crystal; case; method; remark; Cl vibrational frequency (frozen host, lowest of three modes) [cm⁻¹]; ν_2 of Cl (fixed host, ν_1 ≤ ν_2 ≤ ν_3) [cm⁻¹]; highest of the three Cl vibrational frequencies with host atoms fixed [cm⁻¹]
additional Cl atom in a-W64B20N16; in one cell, at the highest saddle of the easiest endless path, with nearby atoms W 2.22, W 2.27, W 2.28, W 2.42, W 2.62 Å away; DFT-r2SCAN; "a learned potential made the glass; no mode is imaginary here, as the unstable one also moves the host"; 281; 354; 513